First-principles data

N12 run on Mo5CuAl2 [P-4m2], Al_Mo^0 center (next to 4 Al, 2 Cu and 8 Mo), 32-atom cell finished: density of electronic states g(E) within roughly 0.4 eV on either side of the Fermi level = 0.625 states/eV per atom
mBEEF run on orthorhombic CsPbBr3 [Pnma] (remark: doubtful: it includes the strain energy of another functional's geometry) finished: E_f = -1.5 eV/atom
optB86b-vdW+SOC run on Cr2CoGaO6 [R3] finished: maximum spin magnetic moment on a single atom = 2.782 Bohr magnetons, maximum absolute m_orb over all atomic sites = 0.030 Bohr magnetons
LAK run on RuPt7Al8 [Pm-3m] (remark: doubtful) finished: reflectance (589 nm) = 49.49 %, n(589 nm) = 1.732, optical extinction coefficient at a wavelength of 589 nm = 2.501
DFT-PBEsol run on CaMn4Ge6(001) surface [I-42m], 8.7 Å film finished: density of electronic states g(E) within roughly 0.2 eV on either side of the Fermi level = 0.519 states/eV per atom, electron spin polarization in an energy window around EF = -47.86 %, maximum spin magnetic moment on a single atom = 2.174 Bohr magnetons
DFT (LDA) run on In6Al2P7Sb [R3m], neutral P-on-In antisite (site 4 of 6), 48-atom cell, from the pure elements (remark: doubtful: it includes the strain energy of another functional's geometry) finished: E_form = 1.0 eV
PBEsol+D3(BJ) run on CsH2N [P1] finished: theoretical width of the largest electronic gap close to EF = 1.796 eV, theoretical occupied-unoccupied gap = 1.796 eV
vdW-DF run on tetragonal scheelite bismuth orthovanadate, As_V center, 1 in 4 (remark: doubtful: it includes the strain energy of another functional's geometry) finished: energy of substitution = 5.8 eV
DFT-PBEsol run on Cd4Hg2SeTe5 [P3m1], As substituting for Te (site 5 of 5), 1 in 15 finished: energy of substitution = 1.0 eV
vdW-DF2 run on α-aluminium oxide [R-3c], Cu_Al center, 1 in 16 finished: theoretical width of the largest electronic gap close to EF = 4.982 eV, theoretical occupied-unoccupied gap = 1.002 eV; vs measured: undoped Al2O3 (hR10, R-3c): band gap = 8.7 eV (ceramic, >99% purity)
PET-OMAD-S (machine-learned potential) run on YCu3Ga2 [P63/mmc] finished: stiffness matrix element C44 = 37.48 GPa, Poisson's ratio from the Hill-averaged bulk and shear moduli = 0.335, longitudinal sound speed in the polycrystalline material = 4.392 km/s, aggregate shear-wave velocity VS = 2.186 km/s, θD from the mean sound velocity = 292.0 K
r2SCAN0 run on KNaGdTaO5 [P4/nmm], Cl_O center (6-fold site), 1 in 20 (remark: doubtful) finished: theoretical width of the largest electronic gap close to EF = 2.805 eV
rVV10 run on HMnCl3 [P-1], two-dimensional crystal, 2 layers (remark: not the ground state) finished: theoretical bandgap energy = 1.6 eV
DFT-r2SCAN run on Ga4Al3P4As3 [Imm2], neutral As-on-Al antisite (site 1 of 3), 28-atom cell, from the pure elements finished: E_form = 3.1 eV
DFT-r2SCAN run on Hf2Ti6C5 [Cm], Ti_Hf^0 center (4-fold site), 26-atom cell finished: average nearest-neighbor outward relaxation at the defect site = -0.049 angstrom, maximum host-atom displacement Δr_max = 0.072 angstrom
DFT-PBEsol run on YZr5In6 [Immm], (001) surface, 20.0 Å film finished: work function Φ = 4.0 eV